Computed values

SeS (space group R3̄) was studied in r2SCAN, where its net magnetization equals 0.00 Bohr magnetons per atom.
Hf₃B₄N (space group P6₃/mmc) was studied in r2SCAN, where its atomic volume equals 10.3 Å3/atom.
Ca₃(BO₃)As (space group P6₃/mmc) was studied in r2SCAN, where its net magnetization equals 0.00 Bohr magnetons per atom.
Within r2SCAN, BaCuScS₃ (space group Cmcm) is found to have a ΔHf of -1.89 eV per atom.
The (0001) face of MgTi₂B₆ (space group P6/mmm) was studied in the study of adsorption in BEEF-vdW (on RPBE's structures), where its BEEF-vdW ensemble spread in ΔE_ads(OH) equals 0.28 eV, its standard deviation of the chlorine adsorption energy over the BEEF-vdW ensemble equals 0.20 eV and its standard deviation of E_ads(Cl) − E_ads(OH) over the BEEF-vdW ensemble equals 0.11 eV.
Within r2SCAN, Sr₂ScHf₂ON₄ (space group R3m) is found to have a density ρ of 8.00 g/cm³, a decomposition energy (negative if stable) of 88 meV/atom, an E_coh per atom of 6.23 eV per atom and a density of states at the Fermi level of 0.16 per eV per atom.
FeCo₂Pt₃ (space group Cmmm) was studied in r2SCAN, where its net magnetization equals 1.42 Bohr magnetons per atom.
The (100) face of NaLaNi₄In₄ (space group P2/m) was studied in RPBE (remark: relaxed again to a volume 10% larger than its try's), where its RPBE adsorption energy of C equals 2.36 eV, its RPBE adsorption energy of O equals 0.15 eV and its difference in energy of adsorption (C minus O) at the GGA-RPBE level equals 2.21 eV.
Within r2SCAN, MoO₃ (space group Cc) is found to have a density ρ of 3.49 g/cm³, a decomposition energy (negative if stable) of 19 meV/atom and an E_coh per atom of 5.59 eV per atom. Experimentally, MoO3 (Pnma) has a density of 4.69 g/cm³ (298 K). Experimentally, MoO3 (orthorhombic, Pnma) has a cohesive energy of 2136 kJ/mol (atomization energy at 0 K).
Within r2SCAN+U+rVV10, the (111) face of Na₂FeO₄ (space group Cmcm) is found to have an IP of 6.05 eV.
Within a search for hops corrected in HSE06 (with a learned potential, which alone relaxed some or all structures), TlFeO₃ (space group Pnma) (ion: Cu, by: interstitial, directions: 1) is found to have a HSE06 migration barrier of interstitial Cu along the lowest-energy path of 0.33 eV.
Within r2SCAN+rVV10, Ca₂Y₂Se₅ (space group P3̄m1) is found to have a net magnetization of 0.00 Bohr magnetons per atom.
Ru₇RhB₁₆ (space group Imm2) was studied in r2SCAN, where its atomic volume equals 9.0 Å3/atom.
Within r2SCAN, TlGa₂N₃ (space group Cmc2₁) is found to have an atomic volume of 13.1 Å3/atom.
TiSi2O6 (space group Pbcn) was studied in r2SCAN, where its shear modulus of elasticity equals 70 GPa and its Young's modulus E equals 178 GPa.
BaLa₈ (space group P3̄) was studied in r2SCAN+rVV10, with faces that a learned potential relaxed and DFT didn't, where its formation energy of a 5 nm nanoparticle from MLIP-relaxed slabs (no DFT relaxation) equals 0.220 eV per atom.